Simulation summary

PBEsol gives LaMoAl4 (Pmma) (on the lattice of LaFeAl4) an electronic density of states near the Fermi level (within about 0.4 eV) of 0.648 states/eV per atom, a near-EF spin polarization of -0.61 % and a maximum site-projected spin moment of 0.311 μB. PBEsol gives monoclinic Al7 Co1 Mo1 W2 (No. 8) an electronic density of states near the Fermi level (within about 0.4 eV) of 0.565 states/eV per atom, a Hill-averaged shear modulus GH of 80.41 GPa, a modulus of elasticity (Hill average) of 207.3 GPa, a Hill-averaged Poisson ratio of 0.289, a polycrystalline longitudinal sound velocity of 6.024 km/s and a polycrystalline transverse sound velocity of 3.281 km/s.